{"formula": "NiCuAu4", "sg": "C2/m", "xc": "DFT-r2SCAN", "electronic density of states N(E_F) with SO coupling [per eV per atom]": 0.39}